First-principles data

When Li2LuYSe4 (P2/m) (with the lattice vectors of Li2LaYSe4) is calculated with PBEsol, the softest optical mode frequency at q = 0 (negative if unstable) is 56.21 1/cm, the average high-frequency dielectric constant is 6.838 and the polarization-averaged long-wavelength refractive index is 2.615. We ran BEEF-vdW on YPd3Al2 (P6/mmm) and found that its softest optical mode frequency at q = 0 (negative if unstable) is -35.51 1/cm. When Lu2CuAl3 (P3m1) is calculated with PBEsol, the softest optical mode frequency at q = 0 (negative if unstable) is 95.14 1/cm, the e-ph resistivity at 300 K (I ∥ ab) is 24.30 micro-ohm cm, the phonon contribution to the c-axis resistivity at 300 K is 61.30 micro-ohm cm, the λ is 0.318 and the electronic mean free path ℓ at 300 K is 7.864 nm. When TaVAu6 (Cmmm) is calculated with HSE06 (remark: doubtful: the run may have ended in a false, metastable or unconverged electronic or spin state), the softest optical mode frequency at q = 0 (negative if unstable) is -25.85 1/cm. When Ga4P3Sb (Amm2) is calculated with PBEsol, the softest optical mode frequency at q = 0 (negative if unstable) is 44.28 1/cm, the average κL at 300 K is 23.28 W m⁻¹ K⁻¹ and the mean κ_lat of the monoisotopic crystal at T = 300 K is 24.06 W m⁻¹ K⁻¹. We ran rVV10 on ZrSn2S3Se3 (P3m1) (ε = +1.5% along [11-20], all other strain components zero) and found that its softest optical mode frequency at q = 0 (negative if unstable) is 20.88 1/cm. We ran HSE06 on wolframite InTaO4 ((001) biaxial strain, ε = -0.5%) and found that its softest optical mode frequency at q = 0 (negative if unstable) is 110.2 1/cm. When FeRu3Al4 (P4/mmm) is calculated with PBEsol, the softest optical mode frequency at q = 0 (negative if unstable) is 107.4 1/cm. When LaPtSb (P63/mmc) is calculated with SevenNet-0 (machine-learned potential), the softest optical mode frequency at q = 0 (negative if unstable) is 25.07 1/cm. When beta-Ta2N is calculated with r2SCAN, the softest optical mode frequency at q = 0 (negative if unstable) is 107.7 1/cm. When Ba2RuZnN (P4/mmm) is calculated with HISS+SOC, the softest optical mode frequency at q = 0 (negative if unstable) is 26.52 1/cm. We ran SG4 on BC8 Si and found that its softest optical mode frequency at q = 0 (negative if unstable) is 132.6 1/cm.